According to r2SCAN meta-GGA, Zr2ZnGa2 (C2/m) has an ε″ (interband, 3 eV) of 14 and an ε″ (interband, 5 eV) of 11.

According to r2SCAN meta-GGA, Mo2VSi (P42/mmc, No. 131) has an ε″ (interband, 0.5 eV) of 55, an ε″ (interband, 0.75 eV) of 47, an ε″ (interband, 1 eV) of 42, an ε″ (interband, 1.25 eV) of 38, an ε″ (interband, 1.5 eV) of 41 and an ε″ (interband, 2 eV) of 38.

According to r2SCAN meta-GGA, ZnCuPtMg (F-43m, No. 216) has an ε″ (interband, 0.5 eV) of 35, an ε″ (interband, 0.75 eV) of 65, an ε″ (interband, 1 eV) of 22, an ε″ (interband, 1.25 eV) of 11, an ε″ (interband, 1.5 eV) of 5.5 and an ε″ (interband, 2 eV) of 3.2.

At the r2SCAN meta-GGA level, Ga3Pd2Ba2 (C2/m, No. 12) shows an ε″ (interband, 3 eV) of 9.8 and an ε″ (interband, 5 eV) of 4.8.

According to r2SCAN meta-GGA, PaAs2 (P4/nmm, No. 129) has an ε″ (interband, 0.5 eV) of 21, an ε″ (interband, 0.75 eV) of 17, an ε″ (interband, 1 eV) of 16, an ε″ (interband, 1.25 eV) of 16, an ε″ (interband, 1.5 eV) of 18 and an ε″ (interband, 2 eV) of 27.

At the r2SCAN meta-GGA level, AgAu2 (P-3m1) shows an ε″ (interband, 0.5 eV) of 43, an ε″ (interband, 0.75 eV) of 34, an ε″ (interband, 1 eV) of 15, an ε″ (interband, 1.25 eV) of 6.0, an ε″ (interband, 1.5 eV) of 3.3 and an ε″ (interband, 2 eV) of 2.4.

At the r2SCAN meta-GGA level, Au2La2Si3 (Cmcm, No. 63) shows an ε″ (interband, 3 eV) of 14 and an ε″ (interband, 5 eV) of 8.4.

According to r2SCAN meta-GGA, Mo2Er2C3 (C2/m, No. 12) has an ε″ (interband, 3 eV) of 8.8 and an ε″ (interband, 5 eV) of 9.9.

At the r2SCAN+rVV10 level, La4CoSb2 (I4/mmm) shows an ε″ (interband, 0.5 eV) of 42, an ε″ (interband, 0.75 eV) of 25, an ε″ (interband, 1 eV) of 21, an ε″ (interband, 1.25 eV) of 15, an ε″ (interband, 1.5 eV) of 14 and an ε″ (interband, 2 eV) of 12.

According to r2SCAN meta-GGA, TiPd9Te2 (P4/mmm) has an ε″ (interband, 0.5 eV) of 82, an ε″ (interband, 0.75 eV) of 48, an ε″ (interband, 1 eV) of 31, an ε″ (interband, 1.25 eV) of 24, an ε″ (interband, 1.5 eV) of 29 and an ε″ (interband, 2 eV) of 28.

According to r2SCAN meta-GGA, Y4GeSe3 (Cmmm, No. 65) has an ε″ (interband, 0.5 eV) of 11, an ε″ (interband, 0.75 eV) of 6.1, an ε″ (interband, 1 eV) of 3.0, an ε″ (interband, 1.25 eV) of 2.6, an ε″ (interband, 1.5 eV) of 2.6 and an ε″ (interband, 2 eV) of 5.2.

According to r2SCAN meta-GGA, ScCa (P4/nmm, No. 129) has an ε″ (interband, 3 eV) of 4.4 and an ε″ (interband, 5 eV) of 3.0.

At the r2SCAN meta-GGA level, GaIn6Mg (P4/mmm, No. 123) shows an ε″ (interband, 0.5 eV) of 269, an ε″ (interband, 0.75 eV) of 132, an ε″ (interband, 1 eV) of 88, an ε″ (interband, 1.25 eV) of 57, an ε″ (interband, 1.5 eV) of 33 and an ε″ (interband, 2 eV) of 14.

According to r2SCAN meta-GGA, AuAg4Pd3 (Immm, No. 71) has an ε″ (interband, 3 eV) of 8.4 and an ε″ (interband, 5 eV) of 4.2.

At the r2SCAN meta-GGA level, Rh4LaSr (F-43m, No. 216) shows an ε″ (interband, 0.5 eV) of 47, an ε″ (interband, 0.75 eV) of 54, an ε″ (interband, 1 eV) of 62, an ε″ (interband, 1.25 eV) of 45, an ε″ (interband, 1.5 eV) of 40 and an ε″ (interband, 2 eV) of 17.

At the r2SCAN meta-GGA level, Ga3La3Ge2 (Cmcm, No. 63) shows an ε″ (interband, 3 eV) of 16 and an ε″ (interband, 5 eV) of 8.1.

According to r2SCAN meta-GGA, Pt2BiO6 (P-31m, No. 162) has an ε″ (interband, 3 eV) of 4.9 and an ε″ (interband, 5 eV) of 8.7.

At the r2SCAN meta-GGA level, Mg4In2Ga (Cmcm) shows an ε″ (interband, 0.5 eV) of 111, an ε″ (interband, 0.75 eV) of 78, an ε″ (interband, 1 eV) of 61, an ε″ (interband, 1.25 eV) of 41, an ε″ (interband, 1.5 eV) of 41 and an ε″ (interband, 2 eV) of 26.

At the r2SCAN meta-GGA level, Nb3PTe3 (P63/m, No. 176) shows an ε″ (interband, 3 eV) of 10 and an ε″ (interband, 5 eV) of 9.6.

According to r2SCAN meta-GGA, Tl3Nd (Pm-3m, No. 221) has an ε″ (interband, 3 eV) of 12 and an ε″ (interband, 5 eV) of 5.0.

At the r2SCAN meta-GGA level, AlCu4 (P21/m, No. 11) shows an ε″ (interband, 0.5 eV) of 58, an ε″ (interband, 0.75 eV) of 31, an ε″ (interband, 1 eV) of 23, an ε″ (interband, 1.25 eV) of 24, an ε″ (interband, 1.5 eV) of 20 and an ε″ (interband, 2 eV) of 5.8.

At the r2SCAN meta-GGA level, ZnRh5Y2B2 (P4/mbm, No. 127) shows an ε″ (interband, 3 eV) of 14 and an ε″ (interband, 5 eV) of 10.

At the r2SCAN meta-GGA level, TiZr2Sc3N6 (C2/m, No. 12) shows an ε″ (interband, 3 eV) of 2.6 and an ε″ (interband, 5 eV) of 5.9.

According to r2SCAN meta-GGA, Cu8Ni4La (I4/mmm, No. 139) has an ε″ (interband, 0.5 eV) of 94, an ε″ (interband, 0.75 eV) of 61, an ε″ (interband, 1 eV) of 35, an ε″ (interband, 1.25 eV) of 28, an ε″ (interband, 1.5 eV) of 24 and an ε″ (interband, 2 eV) of 18.

At the r2SCAN meta-GGA level, Y3P2S (P-3m1, No. 164) shows an ε″ (interband, 0.5 eV) of 22, an ε″ (interband, 0.75 eV) of 3.9, an ε″ (interband, 1 eV) of 1.3, an ε″ (interband, 1.25 eV) of 0.59, an ε″ (interband, 1.5 eV) of 0.34 and an ε″ (interband, 2 eV) of 1.6.

At the r2SCAN meta-GGA level, InCu2Gd (Fm-3m, No. 225) shows an ε″ (interband, 3 eV) of 9.7 and an ε″ (interband, 5 eV) of 11.

According to r2SCAN+rVV10, ScPdNdTe3 (P21/m, No. 11) has an ε″ (interband, 3 eV) of 12 and an ε″ (interband, 5 eV) of 8.9.

At the r2SCAN meta-GGA level, GaPd2Sc4 (R-3m, No. 166) shows an ε″ (interband, 3 eV) of 8.2 and an ε″ (interband, 5 eV) of 9.2.

According to r2SCAN meta-GGA, CaPtIn4 (Cmcm) has an ε″ (interband, 3 eV) of 11 and an ε″ (interband, 5 eV) of 4.5.

According to r2SCAN meta-GGA, CeB4 (P4/mbm, No. 127) has an ε″ (interband, 0.5 eV) of 36, an ε″ (interband, 0.75 eV) of 28, an ε″ (interband, 1 eV) of 21, an ε″ (interband, 1.25 eV) of 18, an ε″ (interband, 1.5 eV) of 14 and an ε″ (interband, 2 eV) of 23.

At the r2SCAN meta-GGA level, InAg3Mg2La3 (Amm2, No. 38) shows an ε″ (interband, 3 eV) of 8.0 and an ε″ (interband, 5 eV) of 5.1.

According to r2SCAN+rVV10, AuSrSbSe3 (P21/m, No. 11) has an ε″ (interband, 3 eV) of 12 and an ε″ (interband, 5 eV) of 7.1.